Calculated properties

compound	space group	system	functional	density of states within about 0.2 eV of the Fermi energy [states/eV per atom]	mean carrier speed at the Fermi energy [10⁵ m/s]	strain energy per atom [meV atom⁻¹]	uniaxial stress (+ tensile, − compressive) [GPa]
VNi	P21/m	+1.6% uniaxial strain along [010], other dimensions held	hybrid DFT (HSE06)	0.810	3.613	3.734	6.133